Q: What does HSE03 give for a (110)-oriented film of MgInSnBi (thickness ≈ 7 Å, indices referred to the ordered cell, Tl substituted for the outermost In)?
A: The calculated energy band gap is 0.0 eV.

Task: estimate the r²SCAN result for Mg_Ta in CuAl2-type Ta2Ni in I4/mcm (1 in every 16 substituted).
Answer: average DOS within approximately ±0.4 eV of the Fermi level 0.845 states/eV per atom